DFT results

[MS0] Sn₄SiGe₃ (R3m): formation enthalpy = 0.13 eV per atom
[MACE-MPA-0 (machine-learned potential)] Ti₂Pt₂Au₂InAl (P-4m2): single-crystal elastic constant C44 = 40.19 GPa, ν (Hill average) = 0.413, vL (polycrystal) = 3.564 km/s, shear sound speed (polycrystalline) = 1.370 km/s, Debye temperature derived from elastic moduli = 180.5 K
[DFT-LDA] Hf₃Ge (Pm-3m): DOS near EF (about ±0.2 eV) = 0.901 states/eV per atom, Fermi-surface average of vF = 3.693 10⁵ m/s
[DFT-LDA] Cs₂PbBrI₃ (Immm): directionally averaged hole effective mass (harmonic mean) = 0.291 m0
[DFT (PBEsol)] NaAlPb₂O₆ (R3): GH = 60.59 GPa, isotropic Young's modulus in the Voigt–Reuss–Hill (VRH) scheme = 154.3 GPa, single-crystal elastic constant C11 = 212.8 GPa, single-crystal elastic constant C12 = 96.05 GPa, single-crystal elastic constant C13 = 61.63 GPa, single-crystal elastic constant C33 = 171.2 GPa
[DFT (PBEsol)] Ga₄Al₂NSb₅ (P3m1): cell volume per atom = 26.0 Å³/atom
[DFT (PBEsol)] HfRu4Zn2Ge (P4/mmm) (remark: without LO-TO splitting): top zone-centre optical mode = 264 1/cm
[r2SCAN meta-GGA] Ti₂MoCu₆ (P6/mmm): phonon resistivity ρph perpendicular to c at T = 300 K = 32.49 micro-ohm cm, c-axis resistivity due to electron-phonon scattering at 300 K = 12.63 micro-ohm cm, total EPC strength λ = 0.258, 300 K electron mean free path = 7.538 nm